| compound | system | theory | remark | desorption energy (E_des) of both product molecules [eV] |
|---|---|---|---|---|
| hydroxylated monoclinic HfO2(001), with 7.6 bridging OH per nm² | etch step *Hf + *OH + HF(g) + H2O(g) → *Hf-F + H2O(g) + H2O(g) (HF turning OH into H2O, with H2O as the proton's relay), 1.06 nm² cell | RPBE//r2SCAN+rVV10 | not checked against measurements; a better way to the gas may need less | 0.61 |
| amorphous SiO2 slab with an areal density of 4.1 OH per nm² | etch step (*O)SiF3 + HF(g) + HF(g) → *OH + HF(g) + SiF4(g) (HF breaking the last Si-O back bond, with a second HF as the proton's relay; once the site has reacted with 2 HF), bonded neighbors of one Si in the initial state: F (1.56 Å), F (1.57 Å), F (1.57 Å), O (1.60 Å), lateral cell area 1.45 nm² | ωB97M-V//r2SCAN+rVV10 | not checked against measurements; a better way to the gas may need less; one patch of a glass that a learned potential made; one site of one small amorphous model; the surface is metastable, as it has a lower form | 0.77 |
| amorphous Al2O3 with 7.2 OH per nm² | etch step *Al + *OH + HF(g) + H2O(g) → *Al-F + H2O(g) + H2O(g) (HF turning OH into H2O, with H2O as the proton's relay), 1.11 nm² cell | rev-vdW-DF2//r2SCAN+rVV10 | not checked against measurements; a better way to the gas may need less; one patch of a glass that a learned potential made; the surface is metastable, as it has a lower form | 0.94 |